Simulation summary

Q: What does HSE06 hybrid DFT give for the (11-20) facet of InAl3P3Sb (R3m) (film thickness 4.1 Å)?
A: The computed energy gap is 2.6 eV.

Q: What does HISS+SOC give for the (11-20) facet of BaRh2Zn (R-3m) (film thickness 11.1 Å)?
A: The computed energy gap is 0.0 eV.

Task: estimate the r2SCAN meta-GGA result for ScBiSe (P4/nmm).
Answer: computed energy gap 0.0 eV

Task: estimate the HSE06 hybrid DFT result for SrCoO6At (P312).
Answer: computed energy gap 2.7 eV

Task: estimate the DFT-LDA result for Cs2IrCl4Br2 (I4/mmm).
Answer: computed energy gap 0.0 eV

Q: What does GGA-PBEsol give for a (10-10) film of FeCo4Pt (about 10 Å thick, with Pd for the outermost Co)?
A: The computed energy gap is 0.0 eV.

Q: What does GGA-PBEsol give for the (010) facet of MgHgS2 (Pna2_1) (film thickness 8.1 Å)?
A: The computed energy gap is 2.0 eV.

Task: estimate the LDA (VWN) result for a (001) film of Au2SnBi (~8 Å slab cut parallel to the {10-10} planes of the hexagonal parent structure).
Answer: computed energy gap 0.0 eV